Crystal & System & Functional & Remark & log10 of the rate constant (s⁻¹) for reaction from the adsorbed state at 100 °C & log10 of the rate constant (s⁻¹) for reaction from the adsorbed state at 200 °C & log10 of the rate constant (s⁻¹) for reaction from the adsorbed state at 300 °C & log10 of the rate constant (s⁻¹) for reaction from the adsorbed state at 400 °C \\
\hline
α-cristobalite SiO2(101) with 4.9 single silanols per nm² & reaction In-O-H* + Ti(OMe)4 → In-O-Ti(OMe)3* + MeOH (next cycle's ligand exchange; following O-H* + InMe3 → O-InMe2* + CH4 and then O-InMe2* + H2O → O-InMe(OH)* + CH4 and then O-InMe(OH)* + H2O → O-In(OH)2* + CH4; the grafted In is bonded to one O and one OH of the surface), 1.63 nm² cell & transition-state theory on RPBE//r2SCAN+rVV10 & r2SCAN+rVV10 missed its lab check on barriers; the starting surface has a lower form & 3.4 & 5.5 & 6.8 & 7.8 \\